Simulation summary

* hexagonal Nb<sub>4</sub>C<sub>2</sub>SbP (P-6m2, No. 187): r2SCAN interband ε<sub>2</sub> at 0.5 eV 54, interband ε<sub>2</sub> at 0.75 eV 38, interband ε<sub>2</sub> at 1 eV 33, interband ε<sub>2</sub> at 1.25 eV 40, interband ε<sub>2</sub> at 1.5 eV 33, interband ε<sub>2</sub> at 2 eV 22
* monoclinic C<sub>9</sub>H<sub>14</sub>Cl<sub>6</sub>N<sub>2</sub>O<sub>4</sub> (P2<sub>1</sub>, No. 4): r2SCAN+rVV10 ⟨V<sub>Bader</sub>⟩(C) 6.8 Å^3, ⟨V<sub>Bader</sub>⟩(H) 4.9 Å^3, ⟨V<sub>Bader</sub>⟩(O) 16.8 Å^3, ⟨V<sub>Bader</sub>⟩(N) 10.4 Å^3, ⟨V<sub>Bader</sub>⟩(Cl) 29.6 Å^3
* tetragonal Y<sub>2</sub>Pt<sub>4</sub>AgAl<sub>3</sub> (P-4m2, No. 115): r2SCAN Y 4d partial density of states at the Fermi level per eV per Y atom 0.75, Pt 5d partial density of states at the Fermi level per eV per Pt atom 0.18, Ag 4d partial density of states at the Fermi level per eV per Ag atom 0.066, Al 3p partial density of states at the Fermi level per eV per Al atom 0.43
* orthorhombic Sn<sub>2</sub>SbSe<sub>3</sub> (Immm, No. 71): r2SCAN+rVV10 DOS at E<sub>F</sub> 0.32 per eV per atom
* CuAl2-type diiron boride: r2SCAN interband ε<sub>2</sub> at 0.5 eV 53, interband ε<sub>2</sub> at 0.75 eV 55, interband ε<sub>2</sub> at 1 eV 34, interband ε<sub>2</sub> at 1.25 eV 29, interband ε<sub>2</sub> at 1.5 eV 27, interband ε<sub>2</sub> at 2 eV 21
* triclinic RbSnS<sub>3</sub> (P-1, No. 2): r2SCAN+rVV10 volume per atom 28.1 Å³/atom
* orthorhombic SrAgAu<sub>2</sub>Ge (Imm2, No. 44): r2SCAN R(450 nm) 60 %, R(550 nm) 55 %, R(633 nm) 54 %, R(650 nm) 54 %
* orthorhombic Ba<sub>2</sub>AuGaTe<sub>5</sub> (Cmc2<sub>1</sub>, No. 36): r2SCAN+rVV10 Ba 5d partial density of states at the Fermi level per eV per Ba atom 0.058, Au 5d partial density of states at the Fermi level per eV per Au atom 0.13, Ga 4s partial density of states at the Fermi level per eV per Ga atom 0.038, Ga 4p partial density of states at the Fermi level per eV per Ga atom 0.023, Te 5s partial density of states at the Fermi level per eV per Te atom 0.008, Te 5p partial density of states at the Fermi level per eV per Te atom 0.16
* trigonal Ca<sub>2</sub>Ir<sub>12</sub>P<sub>7</sub> (P-3, No. 147): r2SCAN ω<sub>p</sub> 2.31 eV, rms Fermi velocity ⟨v_F²⟩^(1/2) 2.41 ×10⁵ m/s, resistivity–mean free path product (ρλ) 24.2 ×10⁻¹⁶ Ω m², smallest intraband plasma frequency 2.12 eV, maximum plasma energy ħω_p 2.65 eV, figure of merit ρλ along the optimal transport axis 17.9 ×10⁻¹⁶ Ω m²
* triclinic La<sub>8</sub>Ir<sub>3</sub>Pt<sub>2</sub> (P-1, No. 2): r2SCAN resistivity–mean free path product along the worst axis 37.2 ×10⁻¹⁶ Ω m²
* tetragonal TiNbMoGa (P4mm, No. 99): r2SCAN ⟨V<sub>Bader</sub>⟩(Ti) 10.8 Å^3, ⟨V<sub>Bader</sub>⟩(Nb) 15.8 Å^3, ⟨V<sub>Bader</sub>⟩(Mo) 19.4 Å^3, ⟨V<sub>Bader</sub>⟩(Ga) 18.5 Å^3
* hexagonal Cr<sub>3</sub>GaC<sub>2</sub> (P6<sub>3</sub>/mmc, No. 194): r2SCAN magnetic moment 0.38 μB/atom
* hexagonal Sc<sub>6</sub>PtSb<sub>2</sub> (P-62m, No. 189): r2SCAN 3d orbital population per Sc atom (occupied states) 1.9, centroid of the occupied Sc 3d PDOS (E<sub>F</sub> = 0) -1.80 eV, 5d orbital population per Pt atom (occupied states) 8.9, centroid of the occupied Pt 5d PDOS (E<sub>F</sub> = 0) -3.97 eV, 5s orbital population per Sb atom (occupied states) 1.6, centroid of the occupied Sb 5s PDOS (E<sub>F</sub> = 0) -10.17 eV
* La8P3OTe4 (R-3m): r2SCAN+rVV10 d<sub>NN</sub>(La–O) 2.81 Å, d<sub>NN</sub>(La–P) 2.93 Å, d<sub>NN</sub>(La–Te) 3.23 Å
* orthorhombic GaPaV<sub>2</sub>O<sub>8</sub> (Cmmm, No. 65): r2SCAN 5f orbital population per Pa atom (occupied states) 1.5, mean energy of the filled protactinium 5f states measured from the valence band edge -3.25 eV, 3d orbital population per V atom (occupied states) 2.9, mean energy of the filled vanadium 3d states measured from the valence band edge -3.43 eV, 2p orbital population per O atom (occupied states) 4.8, mean energy of the filled oxygen 2p states measured from the valence band edge -3.82 eV
* orthorhombic NbAuZnGa (Pmmm, No. 47): r2SCAN Nb 4d partial density of states at the Fermi level per eV per Nb atom 1.06, Au 5d partial density of states at the Fermi level per eV per Au atom 0.13, Zn 3d partial density of states at the Fermi level per eV per Zn atom 0.011, Ga 4s partial density of states at the Fermi level per eV per Ga atom 0.006, Ga 4p partial density of states at the Fermi level per eV per Ga atom 0.096